{"formula": "interstitial H near the interface of amorphous Al2O3 on SnO(001)", "case": "5.3 Å into SnO off interface 2, relaxed to 1 O bond(s) at charge +1 and to 2 Sn bond(s) at charge -1", "xc": "HISS", "remark": "one site in one model; one charge is only metastable; the same calculation in HSE06 missed its lab check", "thermodynamic charge-state transition energy (+1/0) from the valence band top of SnO [eV]": 0.95, "thermodynamic charge-state transition energy (+1/-1) from the valence band top of SnO [eV]": 0.56}